{"compound": "orthorhombic Ag14SnGe", "space_group": "Amm2", "method": "r²SCAN-L", "DOS within ~0.4 eV of E_F [states/eV per atom]": 0.288}
{"compound": "LaPd8Ni4", "space_group": "I4/mmm", "system": "neutral N interstitial, 26-atom cell", "method": "r2SCAN", "DOS within ~0.4 eV of E_F [states/eV per atom]": 0.845, "spin polarization near the Fermi level [%]": -42.58, "net μ_spin per cell [μB]": 7.167, "maximum local spin moment [μB]": 1.006}
{"compound": "trigonal Sn3Ge4C", "space_group": "P3m1", "system": "neutral missing Ge atom (site 3 of 4), 32-atom cell", "method": "optB88-vdW", "DOS within ~0.4 eV of E_F [states/eV per atom]": 0.264}
{"compound": "Ti5Cu3", "space_group": "P4/mmm", "system": "neutral Ti vacancy (site 3 of 3), 32-atom cell", "method": "HSE06", "DOS within ~0.4 eV of E_F [states/eV per atom]": 0.786}